an unsupported (111) nanosheet comprising 2 cationic layers of orthorhombic Pca21-HfO₂ (polar axis [001], H₂O-covered surfaces (4 H₂O/45 Å² each)) was studied in one-shot HSE06 on r2SCAN+rVV10 orbitals and geometries (remark: not checked against measurements; some molecules are loosely bound and turn easily; sensitive to the arrangement of H; the k-mesh can miss a band edge), where its ionisation energy of the positively polarised face equals 6.44 eV, its ionization energy of the negative polar surface equals 6.83 eV, its depth of the conduction band minimum below the vacuum level of the positive polar face equals 0.93 eV, its E_vac − E_CBM at the negative polar face equals 1.31 eV and its computed VBM–CBM gap (counting any surface states) equals 5.51 eV. Within r2SCAN+rVV10, a freestanding (111)-oriented nonpolar Pbcn ZrO₂ thin film with a thickness of 5 cation layers (Miller indices referred to a 5.0 × 5.6 × 5.2 Å cell, 2 H₂O adsorbed per 48 Å² surface cell on each side) (remark: the same calculation in HSE06 missed its lab check; the Pbcn crystal isn't quite a minimum; it may have no barrier to the lower form; sensitive to the arrangement of H; only metastable; the k-mesh can miss a band edge) is found to have a bulk-referenced ionization potential (average of the two surfaces) of 7.61 eV.